NbPS(001) slab (Immm), 12.0 Å film by r2SCAN => electronic density of states near the Fermi level (within about 0.2 eV) 0.284 states/eV per atom
MnFe2Ni9 (P-3m1), (0001) surface, 12.1 Å film by PBEsol => electronic density of states near the Fermi level (within about 0.2 eV) 0.869 states/eV per atom, near-E_F spin polarization -48.96 %, largest atomic spin magnetic moment 3.022 Bohr magnetons
LuAl3(0001) slab (P63/mmc), 9.2 Å film by r2SCAN+rVV10 => electronic density of states near the Fermi level (within about 0.2 eV) 0.614 states/eV per atom
IrPtSi2 (Pmc21), (010) surface, 18.2 Å film by PBE => electronic density of states near the Fermi level (within about 0.2 eV) 0.181 states/eV per atom
K, (110) film, about 11 Å thick, with Mg for the outermost K by PBE => electronic density of states near the Fermi level (within about 0.2 eV) 0.911 states/eV per atom
CoNiGeSi(100) slab (P21), 13.7 Å film by WC => electronic density of states near the Fermi level (within about 0.2 eV) 0.549 states/eV per atom
ZrTiN(100) slab (Pmn21), 4.8 Å film by r2SCAN => electronic density of states near the Fermi level (within about 0.2 eV) 0.962 states/eV per atom
TiWNi2 (P4/mmm) by r2SCAN+rVV10 => electronic density of states near the Fermi level (within about 0.2 eV) 0.731 states/eV per atom, average Fermi velocity 3.390 10⁵ m/s, near-E_F spin polarization 12.78 %, largest atomic spin magnetic moment 0.540 Bohr magnetons